ωB97M-V//ωB97X-D3(BJ) run on gaseous SiCl2, name: silicon dichloride finished: contribution of silicon 3p atomic orbitals to the molecular orbital holding the excess electron in the relaxed anion = 84 %, contribution of chlorine 3p atomic orbitals to the molecular orbital holding the excess electron in the relaxed anion = 13 %, r_rms of the extra electron's orbital in the relaxed anion = 2.0 angstrom
ωB97M-V//ωB97X-D3(BJ) run on gaseous SiMe(NH2)2, name: diamido(methyl)silicon finished: contribution of silicon 3p atomic orbitals to the molecular orbital holding the excess electron in the relaxed anion = 54 %, contribution of silicon 3s atomic orbitals to the molecular orbital holding the excess electron in the relaxed anion = 23 %, contribution of hydrogen 1s atomic orbitals to the molecular orbital holding the excess electron in the relaxed anion = 10 %, excess-electron MO fraction outside the free atoms' occupied AO shells (optimized anion) = 4 %, r_rms of the extra electron's orbital in the relaxed anion = 1.9 angstrom
ωB97M-V//ωB97X-D3(BJ) run on gaseous SiHBrI, name: bromoiodosilyl radical finished: contribution of silicon 3p atomic orbitals to the molecular orbital holding the excess electron in the relaxed anion = 38 %, contribution of silicon 3s atomic orbitals to the molecular orbital holding the excess electron in the relaxed anion = 22 %, contribution of iodine 5p atomic orbitals to the molecular orbital holding the excess electron in the relaxed anion = 19 %, contribution of bromine 4p atomic orbitals to the molecular orbital holding the excess electron in the relaxed anion = 12 %, contribution of hydrogen 1s atomic orbitals to the molecular orbital holding the excess electron in the relaxed anion = 6 %, r_rms of the extra electron's orbital in the relaxed anion = 2.1 angstrom
ωB97M-V//ωB97X-D3(BJ) run on gaseous SiCl2(OEt), name: dichloro(ethoxo)silicon finished: contribution of silicon 3p atomic orbitals to the molecular orbital holding the excess electron in the relaxed anion = 33 %, contribution of silicon 3s atomic orbitals to the molecular orbital holding the excess electron in the relaxed anion = 33 %, contribution of chlorine 3p atomic orbitals to the molecular orbital holding the excess electron in the relaxed anion = 27 %, r_rms of the extra electron's orbital in the relaxed anion = 1.9 angstrom
ωB97M-V//ωB97X-D3(BJ) run on gaseous SiH2(NSi2H6), name: (disilylamido)dihydridosilicon finished: contribution of silicon 3p atomic orbitals to the molecular orbital holding the excess electron in the relaxed anion = 67 %, contribution of silicon 3s atomic orbitals to the molecular orbital holding the excess electron in the relaxed anion = 20 %, contribution of hydrogen 1s atomic orbitals to the molecular orbital holding the excess electron in the relaxed anion = 9 %, r_rms of the extra electron's orbital in the relaxed anion = 1.8 angstrom
ωB97M-V//ωB97X-D3(BJ) run on gaseous Si(tBu)F2, name: (tert-butyl)difluorosilicon finished: contribution of silicon 3p atomic orbitals to the molecular orbital holding the excess electron in the relaxed anion = 43 %, contribution of silicon 3s atomic orbitals to the molecular orbital holding the excess electron in the relaxed anion = 22 %, contribution of carbon 2p atomic orbitals to the molecular orbital holding the excess electron in the relaxed anion = 15 %, contribution of fluorine 2p atomic orbitals to the molecular orbital holding the excess electron in the relaxed anion = 9 %, excess-electron MO fraction outside the free atoms' occupied AO shells (optimized anion) = 5 %, r_rms of the extra electron's orbital in the relaxed anion = 1.9 angstrom
ωB97M-V//ωB97X-D3(BJ) run on gaseous Si(NiPr2), name: (diisopropylamido)silicon (remark: a ground state's spin is unsure; more diffuse functions might bind the anion more) finished: contribution of silicon 3p atomic orbitals to the molecular orbital holding the excess electron in the relaxed anion = 81 %, contribution of nitrogen 2p atomic orbitals to the molecular orbital holding the excess electron in the relaxed anion = 12 %, excess-electron MO fraction outside the free atoms' occupied AO shells (optimized anion) = 5 %, r_rms of the extra electron's orbital in the relaxed anion = 2.3 angstrom
ωB97M-V//ωB97X-D3(BJ) run on gaseous SiH2(iBu), name: dihydrido(isobutyl)silicon finished: contribution of silicon 3p atomic orbitals to the molecular orbital holding the excess electron in the relaxed anion = 71 %, contribution of silicon 3s atomic orbitals to the molecular orbital holding the excess electron in the relaxed anion = 18 %, contribution of hydrogen 1s atomic orbitals to the molecular orbital holding the excess electron in the relaxed anion = 5 %, contribution of carbon 2p atomic orbitals to the molecular orbital holding the excess electron in the relaxed anion = 4 %, r_rms of the extra electron's orbital in the relaxed anion = 1.8 angstrom
ωB97M-V//ωB97X-D3(BJ) run on gaseous SiMe3, name: trimethylsilyl radical finished: contribution of silicon 3p atomic orbitals to the molecular orbital holding the excess electron in the relaxed anion = 59 %, contribution of silicon 3s atomic orbitals to the molecular orbital holding the excess electron in the relaxed anion = 19 %, contribution of hydrogen 1s atomic orbitals to the molecular orbital holding the excess electron in the relaxed anion = 10 %, contribution of carbon 2p atomic orbitals to the molecular orbital holding the excess electron in the relaxed anion = 5 %, excess-electron MO fraction outside the free atoms' occupied AO shells (optimized anion) = 4 %, r_rms of the extra electron's orbital in the relaxed anion = 2.0 angstrom
ωB97M-V//ωB97X-D3(BJ) run on gaseous SiH2(CF3), name: dihydrido(trifluoromethyl)silicon finished: contribution of silicon 3p atomic orbitals to the molecular orbital holding the excess electron in the relaxed anion = 68 %, contribution of silicon 3s atomic orbitals to the molecular orbital holding the excess electron in the relaxed anion = 20 %, contribution of hydrogen 1s atomic orbitals to the molecular orbital holding the excess electron in the relaxed anion = 6 %, r_rms of the extra electron's orbital in the relaxed anion = 1.7 angstrom
ωB97M-V//ωB97X-D3(BJ) run on gaseous SiO, name: silicon monoxide (remark: more diffuse functions might bind the anion more) finished: contribution of silicon 3p atomic orbitals to the molecular orbital holding the excess electron in the relaxed anion = 75 %, contribution of oxygen 2p atomic orbitals to the molecular orbital holding the excess electron in the relaxed anion = 13 %, excess-electron MO fraction outside the free atoms' occupied AO shells (optimized anion) = 12 %, r_rms of the extra electron's orbital in the relaxed anion = 2.5 angstrom
ωB97M-V//ωB97X-D3(BJ) run on gaseous SiH2FCl, name: chlorofluorosilane (remark: the ion is at best metastable) finished: contribution of silicon 3p atomic orbitals to the molecular orbital holding the excess electron in the relaxed anion = 52 %, contribution of silicon 3s atomic orbitals to the molecular orbital holding the excess electron in the relaxed anion = 18 %, contribution of chlorine 3p atomic orbitals to the molecular orbital holding the excess electron in the relaxed anion = 16 %, contribution of fluorine 2p atomic orbitals to the molecular orbital holding the excess electron in the relaxed anion = 7 %, r_rms of the extra electron's orbital in the relaxed anion = 1.9 angstrom
ωB97M-V//ωB97X-D3(BJ) run on gaseous SiH2F, name: fluorosilyl radical finished: contribution of silicon 3p atomic orbitals to the molecular orbital holding the excess electron in the relaxed anion = 61 %, contribution of silicon 3s atomic orbitals to the molecular orbital holding the excess electron in the relaxed anion = 21 %, contribution of hydrogen 1s atomic orbitals to the molecular orbital holding the excess electron in the relaxed anion = 9 %, contribution of fluorine 2p atomic orbitals to the molecular orbital holding the excess electron in the relaxed anion = 6 %, r_rms of the extra electron's orbital in the relaxed anion = 1.7 angstrom
ωB97M-V//ωB97X-D3(BJ) run on gaseous SiEtF3, name: ethyltrifluorosilane (remark: the ion is at best metastable) finished: contribution of silicon 3p atomic orbitals to the molecular orbital holding the excess electron in the relaxed anion = 40 %, contribution of silicon 3s atomic orbitals to the molecular orbital holding the excess electron in the relaxed anion = 24 %, contribution of fluorine 2p atomic orbitals to the molecular orbital holding the excess electron in the relaxed anion = 17 %, excess-electron MO fraction outside the free atoms' occupied AO shells (optimized anion) = 10 %, r_rms of the extra electron's orbital in the relaxed anion = 1.9 angstrom
ωB97M-V//ωB97X-D3(BJ) run on gaseous SiMe2Ph, name: dimethyl(phenyl)silicon finished: contribution of silicon 3p atomic orbitals to the molecular orbital holding the excess electron in the relaxed anion = 58 %, contribution of silicon 3s atomic orbitals to the molecular orbital holding the excess electron in the relaxed anion = 18 %, contribution of carbon 2p atomic orbitals to the molecular orbital holding the excess electron in the relaxed anion = 12 %, contribution of hydrogen 1s atomic orbitals to the molecular orbital holding the excess electron in the relaxed anion = 6 %, r_rms of the extra electron's orbital in the relaxed anion = 2.1 angstrom
ωB97M-V//ωB97X-D3(BJ) run on gaseous SiMe2(vinyl), name: dimethyl(vinyl)silicon finished: contribution of silicon 3p atomic orbitals to the molecular orbital holding the excess electron in the relaxed anion = 59 %, contribution of silicon 3s atomic orbitals to the molecular orbital holding the excess electron in the relaxed anion = 18 %, contribution of carbon 2p atomic orbitals to the molecular orbital holding the excess electron in the relaxed anion = 12 %, contribution of hydrogen 1s atomic orbitals to the molecular orbital holding the excess electron in the relaxed anion = 6 %, r_rms of the extra electron's orbital in the relaxed anion = 2.0 angstrom